Simulation summary

r²SCAN+rVV10 predicts that the reaction Ge-O-H* + ZrCl4 → Ge-O-ZrCl3* + HCl (next cycle's ligand exchange; following O-H* + GeCl4 → O-GeCl3* + HCl and then O-GeCl3* + H2O → O-GeCl2(OH)* + HCl and then O-GeCl2(OH)* + H2O → O-GeCl(OH)2* + HCl and then O-GeCl(OH)2* + H2O → O-Ge(OH)3* + HCl; the grafted Ge is bonded to one O of the surface) on α-cristobalite SiO2(101) surface with 4.9 single silanol groups/nm² (slab area 1.63 nm² per cell) has a position of the slab's highest filled level on the vacuum scale prior to the reaction step of -8.07 eV, a vacuum-aligned lowest empty level of the slab before the surface reaction of -1.61 eV and a change in the supercell dipole moment along the outward surface normal from the pre-reaction surface to the TS of -0.44 e Å.
r²SCAN+rVV10 gives the etch step (*N)2Si(OH)2 + H2O(g) → (*N)Si(OH)3 + *NH (H2O breaking the Si-N back bond, with a neighbouring group of the surface as the proton's relay; once the site has reacted with 1 H2O) on a-Si3N4 with 4.3 NH2/nm² and 4.3 NH/nm² (Si site with initial bond lengths Si-O 1.63, 1.66 Å and Si-N 1.75, 1.79 Å, breaking the 1.75 Å bond, 1.16 nm² cell) (remark: its edge-sharing tetrahedra may be unusually reactive; one patch of a glass that a learned potential made; one site of one small amorphous model; the product has a lower form; the surface is metastable, as it has a lower form) a highest occupied energy level of the slab relative to vacuum after the reaction step and removal of any gaseous product of -5.29 eV, a bottom of the slab's unoccupied states relative to vacuum at the end of the step, with any evolved gas removed of -1.06 eV and a change in perpendicular dipole moment per cell from the starting surface to the end of the step (positive towards the vacuum, any evolved gas removed) of -0.20 e Å.
r²SCAN+rVV10 predicts that the reaction ZrCp(NMe2)3 → Zr(C5H5)(NMe2)2* + NMe2* (dissociative adsorption) on bare Si(100), with buckled dimers (p(2×2)) (1.18 nm² cell) (remark: its k-points omit Γ, so the gap may be too wide) has a position of the slab's highest filled level on the vacuum scale prior to the reaction step of -5.35 eV and a vacuum-aligned lowest empty level of the slab before the surface reaction of -4.90 eV.